{"formula": "AlGaN2(010) (Pmc21) [wurtzite (10-10)]/YVO4(110) (I41/amd) junction", "xc": "r²SCAN+rVV10", "work of interfacial separation [J m-2]": 1.31, "closest atomic contact across the interface [Å]": 1.90, "interfacial dipole [eV]": 0.339}
{"formula": "Nb3Si(100) (P42/n)/Ba4Sb2O(001) (I4/mmm) junction", "xc": "r²SCAN+rVV10", "remark": "this method failed a lab check: work of separation", "work of interfacial separation [J m-2]": 1.49}
{"formula": "GdScO3(001) (Pnma)/LaScO3(001) (Pnma) junction, lattice match 2", "xc": "r²SCAN+rVV10", "work of interfacial separation [J m-2]": 3.28, "closest atomic contact across the interface [Å]": 2.08, "interfacial dipole [eV]": 0.228}
{"formula": "Co2Si(001) (Pnma)/AlN(11-20) (P63mc) junction", "xc": "r²SCAN+rVV10", "closest atomic contact across the interface [Å]": 1.82, "interfacial dipole [eV]": 0.690}
{"formula": "Mg3NF3(100) (Pm-3m)/FeAs2(101) (Pnnm) junction", "xc": "r²SCAN+rVV10", "work of interfacial separation [J m-2]": 0.842, "closest atomic contact across the interface [Å]": 2.31, "interfacial dipole [eV]": -1.33}
{"formula": "Fm-3m NaCl(100) on Fm-3m LaN(100)", "xc": "r²SCAN+rVV10", "work of interfacial separation [J m-2]": 0.732, "closest atomic contact across the interface [Å]": 2.87, "interfacial dipole [eV]": 0.496}
{"formula": "Si2CN4(100) (Aea2)/Lu2O3(100) (Ia-3) junction", "xc": "r²SCAN+rVV10", "work of interfacial separation [J m-2]": 1.77, "closest atomic contact across the interface [Å]": 1.59, "interfacial dipole [eV]": 0.730}
{"formula": "La2O3(0001) (P-3m1)/SnF4(001) (I4/mmm) heterojunction", "xc": "r²SCAN+rVV10 with HSE06 band edges", "ΔEv (La2O3 relative to SnF4) [eV]": 4.72, "ΔEc (La2O3 relative to SnF4) [eV]": 4.45}
{"formula": "Sc3ZrO", "sg": "P4/mmm", "case": "partner: Mg(0001)", "xc": "DFT-r2SCAN", "adhesion work on the Mg(0001) surface (r2SCAN meta-GGA) [J m-2]": 2.06, "r2SCAN wetting ratio with Mg(0001)": 1.69}
{"formula": "VH2(111) (Fm-3m) on AlN(10-10) (P63mc)", "xc": "r²SCAN+rVV10 with HSE06 band edges", "remark": "this method failed a lab check: a barrier's change between two metals on one substrate", "n-type Schottky barrier [eV]": 2.77, "p-type Schottky barrier [eV]": 2.88}
{"formula": "MgI2(0001) (P-3m1)/Rb2Se(111) (Fm-3m) heterojunction", "xc": "r²SCAN+rVV10 with HSE06 band edges", "ΔEv (MgI2 relative to Rb2Se) [eV]": -3.03, "ΔEc (MgI2 relative to Rb2Se) [eV]": -1.53}
{"formula": "orthorhombic B3V2", "sg": "Cmcm", "xc": "DFT-r2SCAN", "net spin moment [Bohr magnetons per atom]": 0.0}
{"formula": "Co(10-10) (P63/mmc)/Lu2Si2O7(110) (C2/m) junction", "xc": "r²SCAN+rVV10", "remark": "this method failed a lab check: work of separation", "work of interfacial separation [J m-2]": 1.13}
{"formula": "Sr(10-11) (P63/mmc)/TiO(201) (C2/m) junction", "xc": "r²SCAN+rVV10", "work of interfacial separation [J m-2]": 1.87, "closest atomic contact across the interface [Å]": 2.46, "ΔΦ (Sr relative to TiO) [eV]": -0.0491}
{"formula": "ZrSe2(0001) (P-3m1)/RbLaO2(0001) (R-3m) junction", "xc": "r²SCAN+rVV10", "work of interfacial separation [J m-2]": 0.459, "closest atomic contact across the interface [Å]": 3.55, "interfacial dipole [eV]": 3.59}
{"formula": "tetragonal Co2Fe3Mn3Ni4", "sg": "P4mm", "xc": "DFT-r2SCAN", "calculated Eg [eV]": 0.0}
{"formula": "TiSi2(111) (Fddd) on MgO(100) (Fm-3m)", "xc": "r²SCAN+rVV10 with HSE06 band edges", "remark": "this method failed a lab check: a barrier's change between two metals on one substrate", "n-type Schottky barrier [eV]": 3.38, "p-type Schottky barrier [eV]": 3.31}
{"formula": "VH2(111) (Fm-3m)/Li3As(10-10) (P63/mmc) junction", "xc": "r²SCAN+rVV10", "remark": "this method failed a lab check: work of separation", "work of interfacial separation [J m-2]": 0.567}
{"formula": "GeO2(100) (P42/mnm)/CsO(010) (Immm) junction", "xc": "r²SCAN+rVV10", "work of interfacial separation [J m-2]": 0.621, "closest atomic contact across the interface [Å]": 2.98, "interfacial dipole [eV]": 3.12}
{"formula": "CuCl(110) (F-43m)/In2O3(110) (Ia-3) heterojunction", "xc": "r²SCAN+rVV10 with HSE06 band edges", "ΔEv (CuCl relative to In2O3) [eV]": 1.72, "ΔEc (CuCl relative to In2O3) [eV]": 1.48}
{"formula": "Pmn21 Cu3AsS4(010) on P-3m1 Ge2Sb2Te5(0001)", "xc": "r²SCAN+rVV10 with HSE06 band edges", "ΔEv (Cu3AsS4 relative to Ge2Sb2Te5) [eV]": -0.683, "ΔEc (Cu3AsS4 relative to Ge2Sb2Te5) [eV]": -0.0467}
{"formula": "orthorhombic aluminium monoxycarbide (Al2CO)", "sg": "Pna21", "case": "partner: Ag(111)", "xc": "r²SCAN+rVV10", "work of adhesion to Ag(111) (r2SCAN+rVV10) [J m-2]": 1.52, "ratio of work of adhesion to work of cohesion for the interface with Ag(111) (DFT, r2SCAN+rVV10)": 0.65, "r2SCAN+rVV10 interfacial energy with Ag(111) [J m-2]": 1.82}
{"formula": "Ge0.5625Si0.4375/Si heterojunction on Si(001)", "xc": "HSE06+SOC", "ΔEc (Si relative to Ge0.5625Si0.4375) [eV]": -0.196, "ΔEv (Ge0.5625Si0.4375 relative to Si) [eV]": 0.586, "calculated bandgap of Ge0.5625Si0.4375 [eV]": 0.733, "calculated bandgap of Si [eV]": 1.12}
{"formula": "ZrAl3(001) (I4/mmm)/BaTiO3(100) (P4mm) junction", "xc": "r²SCAN+rVV10", "closest atomic contact across the interface [Å]": 1.89, "interfacial dipole [eV]": -0.0734}